Simulation summary

Cu_6 cluster on bare TaN(100) with a distorted cubic structure of the substrate, no reaction with the surface
functional: DFT-PBEsol
remark: the same calculation in r2SCAN+rVV10 missed its lab check; a soft, vacancy-free slab, unlike the real crystal; the flat form isn't level
energy of the heaped or upright form less the flat-lying form: -0.13 eV

a 5-atom Mo cluster on bare WC(0001), ending in W, unreacted with the surface
functional: RPBE
remark: the same calculation in r2SCAN+rVV10 missed its lab check
energy of the heaped or upright form less the flat-lying form: 1.03 eV

Ag2 cluster adsorbed on monolayer WSe2, no reaction with the surface
functional: DFT-PBEsol
remark: the same calculation in r2SCAN+rVV10 missed its lab check
energy of the heaped or upright form less the flat-lying form: 0.00 eV

α-Al2O3(0001)-supported Ta_3 cluster (bare support), no reaction with the surface
functional: r²SCAN+rVV10
remark: this method missed its lab check
energy of the heaped or upright form less the flat-lying form: 2.40 eV

5-atom Sb cluster on the Mo(110) surface, no reaction with the surface
functional: DFT-PBEsol
remark: the same calculation in r2SCAN+rVV10 missed its lab check; a much lower form may have been missed; a larger cell may hold a lower, longer shape
energy of the heaped or upright form less the flat-lying form: 5.23 eV

cluster of 3 Ti atoms on graphene, no reaction with the surface
functional: rev-vdW-DF2
remark: the same calculation in r2SCAN+rVV10 missed its lab check
energy of the heaped or upright form less the flat-lying form: 0.86 eV

Rh_5 cluster on the clean AlN(10-10) surface, no reaction with the surface
functional: r²SCAN+rVV10
remark: this method missed its lab check; a larger cell may hold a lower, longer shape
energy of the heaped or upright form less the flat-lying form: 0.18 eV

Ag2 cluster adsorbed on monolayer MoS2, no reaction with the surface
functional: HSE06+D3(BJ)//r²SCAN+rVV10
remark: the same calculation in r2SCAN+rVV10 missed its lab check
energy of the heaped or upright form less the flat-lying form: 0.13 eV

Al_5 on TiN(111) whose next N layer is fully replaced by NH, no reaction with the surface
functional: DFT-PBEsol
remark: the same calculation in r2SCAN+rVV10 missed its lab check; an idealized termination
energy of the heaped or upright form less the flat-lying form: -0.94 eV

4-atom Mn cluster on the Ru(0001) surface, no reaction with the surface
functional: DFT-PBEsol
remark: the same calculation in r2SCAN+rVV10 missed its lab check
energy of the heaped or upright form less the flat-lying form: 1.76 eV

Au_6/h-BN monolayer, no reaction with the surface
functional: rev-vdW-DF2
remark: the same calculation in r2SCAN+rVV10 missed its lab check
energy of the heaped or upright form less the flat-lying form: 0.12 eV

Mo4 cluster adsorbed on monolayer WS2, no reaction with the surface
functional: r²SCAN+rVV10
remark: this method missed its lab check; the flat form isn't level
energy of the heaped or upright form less the flat-lying form: -0.62 eV

a 2-atom W cluster on α-cristobalite SiO2(101) with 4.9 NH2 per nm², unreacted with the surface
functional: HSE06+D3(BJ)//r²SCAN+rVV10
remark: the same calculation in r2SCAN+rVV10 missed its lab check; rests on an intact structure that is metastable against reacting with the surface; the surface is metastable, as it has a lower form; the flat form isn't level
energy of the heaped or upright form less the flat-lying form: -0.15 eV

a 2-atom Ag cluster on Si(111), with one CH3 on each top Si atom, unreacted with the surface
functional: rev-vdW-DF2
remark: the same calculation in r2SCAN+rVV10 missed its lab check; may include a change of the surface itself; the flat form may be barely stable, or a saddle
energy of the heaped or upright form less the flat-lying form: -0.08 eV

Au_4 on clean Ge(100)-p(2×2) with buckled dimers, no reaction with the surface
functional: r²SCAN+rVV10
remark: this method missed its lab check; rests on an intact structure that is metastable against reacting with the surface; the flat form isn't level
energy of the heaped or upright form less the flat-lying form: 0.55 eV

a 6-atom Au cluster on bare β-Si3N4(0001), unreacted with the surface
functional: r²SCAN+rVV10
remark: this method missed its lab check; the surface is metastable, as it has a lower form; the flat form isn't level
energy of the heaped or upright form less the flat-lying form: -0.22 eV

Mo_3 cluster on the clean NiAl(110) surface, no reaction with the surface
functional: r²SCAN+rVV10
remark: this method missed its lab check; rests on an intact structure that is metastable against reacting with the surface
energy of the heaped or upright form less the flat-lying form: 1.94 eV

a 5-atom Bi cluster on bare monoclinic HfO2(-111), unreacted with the surface
functional: r²SCAN+rVV10
remark: this method missed its lab check
energy of the heaped or upright form less the flat-lying form: -0.39 eV

Au_4 cluster on the clean GaAs(110) surface, no reaction with the surface
functional: rev-vdW-DF2
remark: the same calculation in r2SCAN+rVV10 missed its lab check; the flat form isn't level
energy of the heaped or upright form less the flat-lying form: 0.54 eV

Al_6 cluster on the clean GaN(10-10) surface, no reaction with the surface
functional: r²SCAN+rVV10
remark: this method missed its lab check; a larger cell may hold a lower, longer shape; the flat form isn't level
energy of the heaped or upright form less the flat-lying form: 0.84 eV

6-atom tantalum cluster supported on monolayer HfS2 in the 1T phase, no reaction with the surface
functional: HSE06+D3(BJ)//r²SCAN+rVV10
remark: the same calculation in r2SCAN+rVV10 missed its lab check; rests on an intact structure that is metastable against reacting with the surface
energy of the heaped or upright form less the flat-lying form: -1.69 eV

a 3-atom Au cluster on Rh(111), unreacted with the surface
functional: DFT-PBEsol
remark: the same calculation in r2SCAN+rVV10 missed its lab check
energy of the heaped or upright form less the flat-lying form: 0.93 eV

a 4-atom Ti cluster on bare TaC(100), unreacted with the surface
functional: RPBE
remark: the same calculation in r2SCAN+rVV10 missed its lab check; its magnetic state differs between methods
energy of the heaped or upright form less the flat-lying form: 2.25 eV

a 2-atom Ru cluster on bare β-Mo2N(001), unreacted with the surface
functional: DFT-PBEsol
remark: the same calculation in r2SCAN+rVV10 missed its lab check; rests on an intact structure that is metastable against reacting with the surface
energy of the heaped or upright form less the flat-lying form: 2.51 eV

a 4-atom Pd cluster on Co(0001), unreacted with the surface
functional: RPBE
remark: the same calculation in r2SCAN+rVV10 missed its lab check
energy of the heaped or upright form less the flat-lying form: 1.04 eV

5-atom Rh nanocluster on the clean (10-10) face of wurtzite-type ZnO, no reaction with the surface
functional: DFT-PBEsol
remark: the same calculation in r2SCAN+rVV10 missed its lab check; the flat form isn't level
energy of the heaped or upright form less the flat-lying form: 0.01 eV